Relaxed structures from a DFT study of a Si vacancy near the interface of HfO2/SiO2 on Si0.75Ge0.25(001) strained to Si

They can include metastable forms and reference structures, such as a clean host or a free molecule. Learned potentials proposed many of the starting structures, and made any amorphous part.

A periodic cell (Ge22H4Hf33O130Si99, charge -2), relaxed in r2SCAN:
288
Lattice="10.8885 0 0 0 10.8885 0 1.0626 -0.3853 38.1647" pbc="T T T"
O 2.904 2.707 0.023
O 8.386 8.192 0.124
Si 4.084 3.832 0.223
Si 2.073 7.116 0.326
Si 9.563 9.317 0.271
Si 4.113 9.431 0.332
Si 1.619 1.752 0.367
Si 7.261 7.055 0.43
Si 9.166 3.619 0.516
Si 7.606 1.802 0.598
Ge 2.821 0.045 1.601
Si 5.705 2.759 1.619
Si 3.158 5.524 1.583
Si 0.315 8.173 1.571
Ge 5.667 8.242 1.677
Si 8.723 0.114 1.825
Ge 0.116 2.862 1.764
Ge 8.318 5.436 1.757
Si 4.28 1.402 2.946
Ge 1.603 4.341 2.954
Si 9.825 6.828 2.984
Ge 7.097 9.685 3.042
Si 6.943 4.086 3.128
Si 4.478 6.701 3.061
Si 1.627 9.47 3.096
Si 10.036 1.472 3.422
Ge 2.846 2.765 4.304
Si 3.037 8.034 4.288
Si 5.554 0.042 4.386
Si 8.342 2.743 4.447
Ge 8.487 8.225 4.411
Si 5.683 5.405 4.549
Si 0.197 5.543 4.452
Si 0.924 1.569 5.16
Si 1.374 10.236 5.421
Si 6.944 1.362 5.75
Si 4.016 9.642 5.673
Si 4.222 4.041 5.791
Si 9.618 4.211 5.793
Si 1.561 6.879 5.776
Si 6.961 6.935 5.816
Si 9.941 9.521 5.839
Ge 8.37 -0.024 7.083
Si 10.967 2.757 7.068
Ge 2.876 5.454 7.136
Si 5.475 8.306 7.1
Ge 5.467 2.568 7.183
Si 8.259 5.533 7.187
Ge 11.06 8.079 7.341
Ge 1.655 9.838 8.281
Si 3.992 1.082 8.377
Si 9.665 1.383 8.496
Si 1.497 4.047 8.479
Ge 6.861 4.088 8.48
Si 4.238 6.852 8.505
Si 6.937 9.543 8.497
Si 9.627 6.725 8.633
Si 5.568 0.043 9.829
Si 10.99 -0.027 9.818
Si 2.9 2.678 9.778
Ge 2.842 8.268 9.817
Ge 8.265 2.709 9.899
Si 11.039 5.378 9.921
Si 5.54 5.469 9.897
Si 8.274 8.176 9.906
Si 1.466 1.375 11.073
Si 1.496 6.836 11.227
Si 6.903 6.816 11.246
Si 4.309 9.539 11.214
Si 6.896 1.331 11.319
Si 4.202 4.076 11.261
Si 9.635 4.074 11.26
Si 9.624 9.558 11.283
Ge 2.888 0.086 12.441
Ge 10.991 2.625 12.519
Si 2.898 5.533 12.614
Ge 8.269 5.467 12.643
Si 11.018 8.18 12.614
Si 8.252 -0.024 12.732
Si 5.574 2.728 12.694
Ge 5.598 8.173 12.706
Ge 1.492 4.079 13.834
Si 1.573 9.585 13.83
Si 4.207 1.321 14.014
Si 9.686 1.298 14.033
Si 9.672 6.85 14.029
Si 6.911 4.089 14.102
Si 4.159 6.881 14.144
Ge 6.96 9.52 14.298
Si 2.572 2.499 15.175
Si 10.84 5.207 15.181
Si 0.481 0.174 15.258
Si 8.64 2.966 15.272
Si 3.19 8.752 15.301
Si 4.974 10.409 15.346
Si 5.785 5.743 15.401
Si 8.182 7.83 15.582
O 1.492 1.386 15.718
O 9.74 4.101 15.781
O 6.996 6.744 15.872
H 0.701 5.811 16.308
O 3.023 3.278 16.546
O 8.106 2.212 16.64
O 11.139 10.258 16.694
H 5.194 -0.052 16.763
O 2.419 8.642 16.802
O 5.104 5.367 16.853
O 8.832 8.048 17.108
Si 1.225 9.361 17.64
Si 7.833 2.702 18.143
Si 2.561 3.364 18.081
O 6.436 3.519 18.137
O 1.037 3.962 18.224
O 9.992 5.903 18.186
Si 5.278 4.639 18.263
Si 9.738 7.497 18.331
O 11.164 8.257 18.365
O 2.647 1.895 18.739
O 9.2 3.449 18.654
O 3.786 4.205 18.776
Si 10.474 4.473 18.785
O 1.911 10.247 18.828
O 7.479 1.46 19.105
O 5.893 5.578 19.451
Si 2.028 0.74 19.655
O 8.978 7.743 19.793
O 11.419 1.262 20.051
O 6.649 10.06 20.153
Si 7.516 0.538 20.408
O 10.707 4.699 20.372
O 9.101 0.227 20.656
Si 6.365 5.173 20.946
O 2.89 0.559 21.019
Si 10.375 1.014 21.227
O 7.812 4.522 21.234
Si 9.18 7.975 21.381
Hf 5.989 8.774 21.462
O 5.272 4.138 21.6
O 6.365 6.638 21.675
O 7.038 1.219 21.792
O 3.24 5.743 21.835
O 10.345 8.931 21.781
Hf 9.704 4.448 21.972
O 10.02 2.398 22.078
O 4.139 8.215 22.067
O 9.307 6.56 22.236
O 7.838 8.548 22.22
O 2.836 3.129 22.328
O 1.54 7.68 22.328
Si 3.878 4.348 22.353
O 11.047 0.266 22.505
Si 3.004 7.167 22.546
O 5.393 10.251 22.735
Hf 3.126 1.014 22.92
O 11.278 4.792 23.31
Hf 0.683 9.219 23.298
Hf 7.57 6.61 23.49
O 2.58 9.942 23.454
Hf 6.567 0.835 23.68
O 4.881 1.927 23.736
O 1.587 1.796 23.9
O 3.833 4.578 24.014
O 6.46 4.982 23.988
Hf 10.43 1.525 24.125
O 8.849 4.847 24.121
O 8.401 1.957 24.17
O 3.337 7.186 24.22
O 5.872 7.588 24.216
Hf 1.836 3.809 24.336
Hf 4.435 9.176 24.29
O 11.454 7.813 24.836
Hf 10.421 6.014 24.896
O 8.72 7.43 24.949
O 10.635 10.587 24.906
O 6.222 10.129 25.049
O 3.716 0.305 25.235
Hf 7.495 3.585 25.181
Hf 5.034 5.898 25.156
O 10.997 3.05 25.429
O 1.373 5.462 25.63
O 6.569 1.654 25.696
Hf 4.53 2.169 25.874
O 2.712 2.993 26.065
O 5.58 3.985 26.1
Hf 2.153 7.295 26.183
O 3.714 8.748 26.198
O 6.699 6.25 26.495
O 3.754 5.998 26.679
O 8.606 9.752 26.687
O 9.787 5.981 26.775
Hf 6.82 -0.259 26.913
Hf 8.301 7.565 26.947
O 1.462 0.755 27.021
O 1.285 9.1 27.042
Hf 10.526 10.401 26.965
O 7.995 3.738 27.072
Hf 3.024 10.448 27.081
O 9.93 1.433 27.208
Hf 0.946 2.696 27.333
O 4.696 0.875 27.517
O 6.494 8.807 27.721
Hf 6.517 4.899 28.069
O 1.953 6.888 28.244
O 9.976 7.929 28.187
O 7.272 1.123 28.344
O 10.394 3.9 28.365
O 2.249 3.776 28.489
Hf 8.883 2.48 28.553
O 4.914 3.664 28.638
Hf 3.389 5.456 28.675
O 8.025 6.163 28.722
Hf 9.96 5.839 28.929
O 5.235 6.381 29.018
O 2.775 9.71 29.047
O 10.625 10.316 29.044
Hf 0.835 8.492 29.158
Hf 5.61 1.867 29.376
O 0.93 1.856 29.515
O 7.314 3.457 29.575
Hf 5.788 8.321 29.565
O 5.428 10.48 29.828
O 3.737 1.496 30.053
O 11.077 6.913 30.277
O 9.285 1.857 30.439
Hf 2.365 2.955 30.377
O 7.408 8.228 30.54
O 2.915 5.087 30.554
Hf 3.626 10.354 30.697
Hf 10.909 0.47 30.762
O 9.558 4.644 30.907
O 4.42 8.462 31.048
O 0.91 9.339 31.061
O 5.869 2.473 31.401
Hf 7.946 3.221 31.584
O 1.953 0.835 31.759
O 1.069 3.663 31.833
Si 10.59 4.482 32.136
Si 7.735 8.394 32.118
O 3.527 3.356 32.242
O 7.083 4.907 32.24
Hf 11.186 7.855 32.348
O 2.415 7.184 32.422
O 9.192 7.816 32.365
O 9.9 0.088 32.452
O 7.494 9.932 32.525
Si 4.851 2.56 32.684
Hf 2.534 5.158 32.655
O 7.823 1.681 32.802
O 11.254 5.794 32.791
O 6.513 7.571 32.904
O 3.2 9.806 32.852
O 4.27 1.066 33.002
Si 8.438 0.234 33.131
O 4.747 5.921 33.117
Hf 4.071 7.929 33.136
Si 2.747 0.447 33.156
O 9.761 3.571 33.229
Si 6.399 5.921 33.266
O 5.486 3.244 34.012
O 11.21 8.741 34.105
O 1.929 0.762 34.468
O 2.465 5.194 34.601
O 8.323 0.059 34.75
O 7.224 5.843 34.663
Si 10.005 3.431 34.911
O 3.428 7.605 34.97
O 11.543 2.882 35.194
O 3.525 2.49 35.449
O 8.818 2.498 35.441
O 9.663 4.925 35.406
O 9.287 7.491 35.388
Si 1.981 1.941 35.607
Si 5.157 2.742 35.558
Si 8.524 6.08 35.638
Si 2.454 6.449 35.632
Si 10.78 8.168 35.561
O 6.257 1.524 35.718
Si 7.875 1.212 35.804
O 11.83 6.976 35.853
O 5.475 3.774 36.765
O 10.88 9.232 36.801
O 1.873 1.263 37.058
O 2.862 5.905 37.091
O 7.918 6.028 37.129
O 8.256 0.747 37.288
H 10.678 3.622 37.325
H 5.845 9.639 37.301
O 4.1 7.937 37.937

A periodic cell (Ge22H4Hf33O130Si99, charge -2), relaxed in r2SCAN:
288
Lattice="10.8885 0 0 0 10.8885 0 1.0626 -0.3853 38.1647" pbc="T T T"
O 2.896 2.71 0.031
O 8.329 8.115 0.092
Si 9.506 9.237 0.244
Si 4.085 3.823 0.255
Si 4.07 9.335 0.295
Si 1.638 1.715 0.361
Si 2.009 6.98 0.356
Si 7.231 6.962 0.427
Si 9.209 3.533 0.542
Si 7.576 1.765 0.551
Si 0.26 8.086 1.527
Ge 2.85 0.011 1.567
Si 5.724 2.74 1.622
Ge 5.614 8.163 1.643
Si 8.61 0.023 1.721
Si 3.075 5.413 1.705
Ge 8.337 5.364 1.747
Ge 0.132 2.716 1.83
Si 4.317 1.376 2.95
Si 9.839 6.735 2.997
Si 1.51 9.486 2.992
Ge 7.056 9.584 2.987
Si 4.362 6.769 3.108
Ge 1.637 4.072 3.153
Si 6.969 4.053 3.158
Si 9.921 1.23 3.303
Si 2.929 8.177 4.347
Si 5.614 0.015 4.356
Ge 8.424 8.133 4.364
Si 8.412 2.667 4.458
Si 0.234 5.445 4.476
Si 5.665 5.441 4.513
Ge 2.914 2.472 4.576
Si 0.491 10.825 4.669
Si 6.957 1.366 5.749
Si 4.061 9.746 5.71
Si 9.83 3.993 5.84
Si 4.247 4.076 5.751
Si 1.556 6.867 5.761
Si 7.002 6.854 5.815
Si 9.763 9.521 5.75
Si 2.231 0.654 6.462
Ge 8.357 0.012 7.115
Ge 5.569 2.713 7.149
Ge 2.89 5.468 7.136
Si 5.529 8.315 7.096
Si 0.397 2.543 7.195
Si 8.407 5.459 7.159
Ge 11.055 8.172 7.187
Ge 1.555 9.822 8.309
Si 4.014 1.369 8.355
Si 9.704 1.415 8.522
Si 1.494 4.131 8.547
Ge 6.946 4.151 8.512
Si 4.254 6.888 8.488
Si 6.924 9.595 8.51
Si 9.67 6.835 8.576
Si 5.526 0.115 9.784
Ge 2.87 8.316 9.808
Si 10.981 0.012 9.871
Ge 8.296 2.744 9.925
Si 2.924 2.833 9.86
Si 5.571 5.529 9.896
Si 11.04 5.497 9.927
Si 8.284 8.236 9.897
Si 1.498 1.436 11.076
Si 1.51 6.909 11.245
Si 6.93 6.872 11.248
Si 4.309 9.614 11.202
Si 6.885 1.378 11.308
Si 9.653 4.149 11.258
Si 4.254 4.168 11.316
Si 9.627 9.588 11.316
Ge 2.9 0.146 12.455
Ge 11.015 2.695 12.514
Si 2.919 5.612 12.637
Si 11.031 8.232 12.646
Si 8.249 0.027 12.734
Si 5.6 2.781 12.719
Ge 8.282 5.517 12.66
Ge 5.616 8.242 12.692
Ge 1.517 4.135 13.84
Si 1.589 9.646 13.843
Si 4.223 1.373 14.03
Si 9.699 1.356 14.018
Si 6.934 4.138 14.127
Si 9.691 6.891 14.051
Si 4.182 6.954 14.149
Ge 6.973 9.571 14.306
Si 2.583 2.55 15.185
Si 10.862 5.249 15.198
Si 0.488 0.231 15.262
Si 8.664 3.009 15.287
Si 3.205 8.813 15.312
Si 5.796 5.797 15.41
Si 4.993 10.465 15.362
Si 8.195 7.877 15.592
O 1.49 1.448 15.726
O 9.77 4.134 15.799
O 7.008 6.793 15.883
H 0.729 5.853 16.321
O 8.134 2.237 16.646
O 3.037 3.321 16.558
O 11.145 10.307 16.694
H 5.222 0.002 16.777
O 2.425 8.685 16.804
O 5.103 5.422 16.857
O 8.84 8.096 17.117
Si 1.229 9.405 17.64
Si 7.839 2.737 18.144
Si 2.57 3.405 18.092
O 6.444 3.558 18.104
O 1.045 3.999 18.23
O 10.003 5.942 18.185
Si 5.286 4.676 18.258
Si 9.746 7.536 18.336
O 11.17 8.302 18.367
O 9.202 3.489 18.658
O 2.658 1.937 18.752
O 3.798 4.246 18.782
Si 10.479 4.511 18.789
O 1.921 10.29 18.823
O 7.469 1.507 19.115
O 5.912 5.602 19.45
Si 2.038 0.776 19.661
O 8.981 7.77 19.796
O 11.429 1.295 20.057
O 6.653 10.088 20.149
Si 7.52 0.566 20.407
O 10.71 4.733 20.375
O 9.108 0.256 20.637
Si 6.37 5.195 20.947
O 2.901 0.581 21.021
Si 10.378 1.038 21.225
O 7.816 4.541 21.236
Si 9.181 7.996 21.385
Hf 5.992 8.798 21.458
O 5.274 4.16 21.593
O 6.37 6.66 21.675
O 7.048 1.234 21.799
O 3.24 5.76 21.829
O 10.347 8.952 21.78
Hf 9.707 4.467 21.974
O 10.02 2.419 22.078
O 4.145 8.23 22.063
O 9.308 6.581 22.238
O 7.838 8.572 22.222
O 2.842 3.143 22.327
Si 3.88 4.366 22.349
O 1.544 7.699 22.321
O 11.044 0.283 22.502
Si 3.006 7.184 22.54
O 5.391 10.27 22.735
Hf 3.135 1.029 22.924
O 11.283 4.807 23.309
Hf 0.687 9.235 23.297
Hf 7.571 6.626 23.492
O 2.583 9.958 23.451
Hf 6.571 0.846 23.686
O 4.887 1.942 23.743
O 1.59 1.808 23.895
O 3.834 4.597 24.009
O 6.463 4.996 23.983
Hf 10.432 1.536 24.125
O 8.852 4.859 24.117
O 8.404 1.969 24.172
O 3.338 7.201 24.215
O 5.874 7.601 24.219
Hf 1.841 3.821 24.334
Hf 4.437 9.188 24.29
O 11.457 7.824 24.83
Hf 10.423 6.026 24.894
O 10.638 10.597 24.902
O 8.722 7.441 24.952
O 6.226 10.137 25.048
O 3.721 0.313 25.236
Hf 7.498 3.597 25.178
Hf 5.037 5.909 25.153
O 11.001 3.06 25.426
O 1.375 5.472 25.627
O 6.574 1.661 25.701
Hf 4.536 2.175 25.883
O 2.716 3 26.059
O 5.582 3.994 26.093
Hf 2.155 7.303 26.178
O 3.718 8.755 26.197
O 6.702 6.252 26.492
O 3.755 6.005 26.673
O 8.608 9.755 26.689
O 9.79 5.983 26.772
Hf 6.82 -0.26 26.916
O 1.466 0.757 27.016
Hf 8.301 7.568 26.951
O 1.286 9.103 27.041
Hf 10.527 10.404 26.961
O 7.997 3.739 27.068
Hf 3.027 10.452 27.084
O 9.932 1.436 27.201
Hf 0.947 2.697 27.328
O 4.701 0.87 27.518
O 6.495 8.805 27.721
Hf 6.516 4.896 28.064
O 1.954 6.89 28.238
O 9.974 7.928 28.19
O 7.274 1.118 28.346
O 10.396 3.898 28.36
Hf 8.884 2.478 28.549
O 2.25 3.772 28.482
O 4.914 3.652 28.624
Hf 3.385 5.455 28.666
O 8.026 6.157 28.716
Hf 9.96 5.836 28.926
O 5.231 6.373 29.011
O 2.779 9.706 29.047
O 10.628 10.317 29.04
Hf 0.836 8.491 29.155
Hf 5.61 1.861 29.378
O 0.933 1.851 29.51
O 7.312 3.453 29.57
Hf 5.774 8.313 29.563
O 5.428 10.473 29.831
O 3.736 1.488 30.051
O 11.081 6.908 30.272
O 9.289 1.857 30.433
Hf 2.367 2.951 30.37
O 2.914 5.085 30.545
O 7.392 8.188 30.535
Hf 3.626 10.346 30.703
Hf 10.911 0.468 30.76
O 9.555 4.644 30.896
O 4.417 8.453 31.055
O 0.911 9.334 31.058
O 5.861 2.481 31.4
Hf 7.942 3.22 31.576
O 1.955 0.826 31.762
O 1.064 3.657 31.819
Si 10.586 4.475 32.124
Si 7.724 8.377 32.109
O 3.518 3.352 32.234
O 7.077 4.907 32.222
Hf 11.179 7.845 32.338
O 9.891 0.078 32.442
O 2.408 7.182 32.428
O 9.186 7.81 32.354
O 7.482 9.923 32.482
Hf 2.528 5.153 32.645
Si 4.846 2.567 32.687
O 7.811 1.671 32.779
O 11.248 5.785 32.784
O 6.511 7.563 32.916
O 3.208 9.803 32.863
O 4.271 1.07 33.005
Si 8.42 0.221 33.104
O 4.737 5.915 33.102
Si 2.752 0.444 33.16
O 9.754 3.56 33.211
Hf 4.06 7.919 33.155
Si 6.389 5.908 33.258
O 5.466 3.267 34.014
O 11.201 8.702 34.106
O 1.933 0.751 34.472
O 2.459 5.161 34.588
O 8.278 0.037 34.718
O 7.209 5.805 34.654
Si 9.995 3.402 34.893
O 3.429 7.558 34.989
O 11.53 2.858 35.184
O 8.802 2.47 35.405
O 9.657 4.887 35.408
O 9.274 7.438 35.379
O 3.509 2.501 35.45
Si 1.974 1.934 35.609
Si 5.137 2.76 35.564
Si 8.507 6.031 35.636
Si 2.451 6.397 35.643
Si 10.767 8.113 35.553
O 6.223 1.527 35.686
Si 7.836 1.2 35.763
O 11.829 6.934 35.857
O 5.465 3.77 36.787
O 10.845 9.177 36.789
O 1.872 1.256 37.059
O 2.841 5.802 37.091
O 7.89 5.949 37.12
O 8.201 0.733 37.244
H 5.752 9.497 37.217
H 10.758 3.541 37.364
O 4.046 7.808 37.999

A periodic cell (Ge22H4Hf33O130Si99, charge -1, net moment 1 μB), relaxed in r2SCAN:
288
Lattice="10.8885 0 0 0 10.8885 0 1.0626 -0.3853 38.1647" pbc="T T T"
O 2.891 2.699 0.062
O 8.348 8.109 0.123
Si 9.521 9.237 0.237
Si 4.083 3.809 0.254
Si 4.073 9.343 0.303
Si 1.627 1.709 0.358
Si 2.013 6.981 0.352
Si 7.237 6.963 0.421
Si 7.563 1.759 0.549
Si 9.195 3.532 0.543
Si 0.274 8.1 1.543
Ge 2.843 0.013 1.577
Si 5.711 2.725 1.643
Ge 5.619 8.167 1.639
Si 8.614 0.02 1.707
Si 3.083 5.407 1.697
Ge 8.331 5.364 1.747
Ge 0.123 2.714 1.824
Si 4.301 1.35 2.981
Si 9.84 6.74 2.987
Si 1.529 9.5 3.023
Ge 7.066 9.583 2.975
Ge 1.623 4.082 3.136
Si 4.365 6.767 3.096
Si 6.959 4.053 3.153
Si 9.897 1.242 3.287
Si 5.643 0.013 4.369
Ge 8.426 8.129 4.355
Si 2.927 8.15 4.36
Si 8.398 2.672 4.451
Si 5.67 5.446 4.506
Si 0.232 5.455 4.467
Ge 2.933 2.534 4.578
Si 0.426 10.824 4.666
Si 4.29 9.524 5.69
Si 6.971 1.369 5.76
Si 9.808 4.014 5.814
Si 4.268 4.1 5.773
Si 7.057 6.804 5.811
Si 1.552 6.855 5.771
Si 9.743 9.503 5.771
Si 1.92 0.981 6.391
Ge 8.353 0.006 7.126
Ge 5.599 2.731 7.149
Ge 2.895 5.473 7.147
Si 5.637 8.207 7.136
Si 0.3 2.63 7.233
Si 8.432 5.44 7.174
Ge 11.053 8.161 7.192
Ge 1.554 9.85 8.23
Si 4.033 1.397 8.312
Ge 6.959 4.159 8.53
Si 4.263 6.873 8.507
Si 6.943 9.583 8.529
Si 9.68 1.402 8.55
Si 1.503 4.15 8.567
Si 9.675 6.83 8.588
Si 5.514 0.109 9.763
Ge 2.875 8.346 9.776
Si 10.995 0.002 9.859
Ge 8.293 2.745 9.947
Si 2.923 2.822 9.851
Si 5.575 5.52 9.916
Si 11.043 5.503 9.942
Si 8.298 8.23 9.915
Si 1.501 1.428 11.071
Si 1.52 6.927 11.232
Si 4.309 9.619 11.196
Si 6.875 1.373 11.304
Si 9.658 4.149 11.271
Si 4.255 4.157 11.32
Si 6.935 6.868 11.259
Si 9.639 9.585 11.317
Ge 2.904 0.146 12.455
Ge 11.021 2.689 12.513
Si 2.923 5.618 12.627
Si 11.041 8.232 12.648
Si 8.246 0.022 12.725
Si 5.598 2.773 12.724
Ge 8.284 5.514 12.672
Ge 5.616 8.243 12.689
Ge 1.52 4.14 13.829
Si 1.595 9.647 13.841
Si 4.221 1.37 14.035
Si 9.696 1.353 14.01
Si 6.932 4.132 14.131
Si 9.698 6.891 14.051
Si 4.183 6.955 14.145
Ge 6.974 9.57 14.304
Si 2.582 2.557 15.185
Si 10.868 5.246 15.197
Si 0.485 0.229 15.257
Si 8.664 3.001 15.289
Si 3.205 8.813 15.314
Si 5.792 5.794 15.412
Si 4.995 10.463 15.364
Si 8.201 7.876 15.593
O 1.477 1.458 15.701
O 9.773 4.13 15.778
O 7.011 6.791 15.859
H 0.74 5.846 16.316
O 8.141 2.226 16.642
O 3.027 3.327 16.552
O 11.147 10.304 16.682
H 5.231 0.003 16.775
O 2.422 8.685 16.795
O 5.099 5.431 16.854
O 8.84 8.095 17.11
Si 1.228 9.406 17.641
Si 7.836 2.735 18.141
Si 2.565 3.406 18.093
O 6.441 3.556 18.065
O 1.041 4.003 18.222
O 10.003 5.942 18.169
Si 5.288 4.674 18.255
Si 9.744 7.533 18.338
O 11.167 8.3 18.355
O 9.198 3.494 18.642
O 2.653 1.934 18.738
O 3.798 4.244 18.772
Si 10.475 4.514 18.79
O 1.921 10.293 18.814
O 7.457 1.512 19.113
O 5.921 5.591 19.443
Si 2.038 0.778 19.661
O 8.979 7.768 19.789
O 11.428 1.294 20.051
O 6.65 10.089 20.143
Si 7.516 0.566 20.406
O 10.705 4.738 20.371
O 9.106 0.26 20.622
Si 6.372 5.193 20.948
O 2.903 0.582 21.015
Si 10.375 1.038 21.22
O 7.817 4.537 21.231
Si 9.18 7.997 21.383
Hf 5.99 8.802 21.459
O 5.273 4.16 21.589
O 6.371 6.661 21.668
O 7.049 1.232 21.798
O 3.241 5.759 21.826
O 10.35 8.951 21.766
Hf 9.705 4.468 21.978
O 10.019 2.42 22.071
O 4.144 8.23 22.058
O 9.305 6.582 22.233
O 7.839 8.575 22.217
O 2.843 3.143 22.323
Si 3.881 4.366 22.348
O 1.543 7.698 22.316
O 11.037 0.282 22.497
Si 3.006 7.184 22.537
O 5.387 10.273 22.733
Hf 3.135 1.03 22.923
O 11.283 4.808 23.306
Hf 0.686 9.234 23.291
O 2.58 9.958 23.446
Hf 7.569 6.629 23.49
Hf 6.57 0.847 23.686
O 4.886 1.943 23.742
O 1.589 1.808 23.891
O 3.834 4.597 24.007
O 6.463 4.998 23.982
Hf 10.431 1.536 24.12
O 8.851 4.859 24.111
O 8.403 1.971 24.169
O 3.337 7.202 24.212
O 5.872 7.603 24.214
Hf 1.841 3.821 24.332
Hf 4.434 9.189 24.288
O 11.456 7.823 24.826
Hf 10.422 6.025 24.893
O 8.721 7.439 24.95
O 10.638 10.598 24.9
O 6.224 10.137 25.046
O 3.719 0.314 25.233
Hf 7.497 3.598 25.177
Hf 5.035 5.91 25.152
O 10.999 3.061 25.423
O 1.374 5.471 25.626
O 6.573 1.661 25.7
Hf 4.535 2.177 25.882
O 2.714 3.001 26.058
O 5.581 3.996 26.094
Hf 2.153 7.303 26.175
O 3.715 8.755 26.195
O 6.7 6.253 26.492
O 3.753 6.006 26.673
O 8.608 9.753 26.687
O 9.787 5.982 26.771
Hf 6.822 -0.261 26.913
Hf 8.299 7.567 26.949
O 1.464 0.759 27.019
O 1.283 9.103 27.039
Hf 10.527 10.406 26.957
O 7.994 3.738 27.069
Hf 3.026 10.453 27.08
O 9.931 1.437 27.201
Hf 0.944 2.699 27.323
O 4.696 0.873 27.519
O 6.496 8.804 27.723
Hf 6.512 4.896 28.062
O 1.946 6.886 28.237
O 9.972 7.924 28.191
O 7.271 1.116 28.346
O 10.393 3.897 28.363
Hf 8.881 2.477 28.546
O 2.247 3.771 28.484
O 4.911 3.651 28.626
Hf 3.381 5.456 28.664
O 8.024 6.153 28.718
Hf 9.958 5.836 28.922
O 5.227 6.373 29.012
O 2.777 9.7 29.043
O 10.626 10.315 29.04
Hf 0.834 8.491 29.15
Hf 5.606 1.859 29.374
O 0.93 1.85 29.517
O 7.307 3.449 29.571
Hf 5.775 8.312 29.562
O 5.42 10.467 29.83
O 3.735 1.485 30.059
O 11.075 6.911 30.278
O 9.283 1.853 30.435
Hf 2.367 2.949 30.369
O 2.911 5.088 30.548
O 7.392 8.19 30.539
Hf 3.618 10.34 30.697
Hf 10.909 0.467 30.756
O 9.553 4.636 30.906
O 4.417 8.45 31.06
O 0.917 9.334 31.056
O 5.864 2.472 31.406
Hf 7.94 3.215 31.57
O 1.955 0.825 31.768
O 1.068 3.657 31.826
Si 10.588 4.473 32.13
Si 7.724 8.38 32.111
O 3.521 3.354 32.236
O 7.08 4.902 32.232
Hf 11.177 7.842 32.325
O 9.894 0.074 32.446
O 2.407 7.182 32.433
O 9.185 7.815 32.365
O 7.479 9.926 32.49
Hf 2.529 5.153 32.639
Si 4.846 2.566 32.687
O 7.819 1.677 32.797
O 11.248 5.785 32.789
O 6.513 7.563 32.921
O 3.212 9.803 32.87
O 4.269 1.076 33.03
Si 8.424 0.221 33.105
O 4.739 5.914 33.108
Hf 4.063 7.92 33.147
Si 2.753 0.443 33.162
O 9.766 3.557 33.227
Si 6.39 5.909 33.257
O 5.462 3.269 34.021
O 11.21 8.696 34.106
O 1.934 0.75 34.478
O 2.461 5.156 34.593
O 8.288 0.036 34.724
O 7.21 5.807 34.66
Si 9.998 3.402 34.897
O 3.435 7.559 34.996
O 11.53 2.857 35.213
O 8.809 2.47 35.43
O 9.657 4.884 35.428
O 9.278 7.439 35.397
O 3.509 2.497 35.481
Si 10.776 8.107 35.545
Si 1.974 1.929 35.61
Si 5.138 2.753 35.561
Si 8.508 6.031 35.632
Si 2.456 6.397 35.634
O 6.225 1.524 35.693
Si 7.839 1.199 35.759
O 11.835 6.932 35.875
O 5.468 3.753 36.801
O 10.852 9.172 36.792
O 1.871 1.243 37.067
O 2.844 5.81 37.096
O 7.89 5.957 37.124
H 5.745 9.524 37.232
O 8.185 0.73 37.252
H 10.758 3.544 37.374
O 4.051 7.815 38.021
